Sb2Te3, recoiling Te atom, tetradymite structure, bonded to 3 Sb, 140-atom cell at 0 K, at r2SCAN+rVV10's lattice, kicked about 3° off [0001], 53° from pointing at a bonded neighbour, on a line that passes 2.3 Å from the Te atom 3.8 Å ahead, one trajectory after a recoil of 11.9 eV
functional: HSE06 on r²SCAN geometries
remark: not checked against measurements
highest potential energy of any trajectory frame, referenced to the ideal crystal: 9.14 eV

MoS2, recoiling Mo atom, 2H polytype, bonded to 6 S, 150-atom cell at 0 K, at r2SCAN+rVV10's lattice, kicked along [-1 0.52 0.48 0.11], 36° from pointing at a bonded neighbour, on a line that passes 0.9 Å from the Mo atom 3.0 Å ahead, one trajectory after a recoil of 32.6 eV
functional: HSE06 on r²SCAN geometries
remark: not checked against measurements
highest potential energy of any trajectory frame, referenced to the ideal crystal: 25.02 eV